Calculated properties

[AM05] Sc2PdPtZn (Cm) (remark: doubtful: it includes the strain energy of another functional's geometry): energy relative to the composition-weighted average of Sc2Pd2Zn and Sc2Pt2Zn in their Immm forms = -6.67 meV atom⁻¹